Calculated properties

According to r2SCAN+rVV10 and r2SCAN, Cl3CuRb2 (Pnma) has a frequency of the strongest IR mode of 123 1/cm, an infrared intensity IIR of the strongest IR-active phonon of 123 km/mol, a ΣI_IR of 448 km/mol and a highest polar LO phonon frequency of 236 1/cm.